{"compound": "ZnS", "space_group": "F-43m", "system": "perfect 60° dislocation, Burgers vector 1/2⟨110⟩, line along ⟨110⟩, glide plane (111), lowest core structure found, dipole array with cores 18 Å apart", "method": "r²SCAN", "remark": "not checked against measurements", "smallest Zn-S bond distance at the S core of the dislocation [Å]": 2.21, "d_max(Zn–S) at the S core [Å]": 2.52, "d_S-S (S core) [Å]": 2.13}